Computed values

InAlP2 (P-4m2), B on P's site
functional: r²SCAN
remark: this charge state isn't settled
Bader charge on B for defect charge state q = 0: -1.61 e

galena (lead monosulfide), B dopant on a Pb site (BPb)
functional: r²SCAN+rVV10
Bader charge on B for defect charge state q = +1: 1.72 e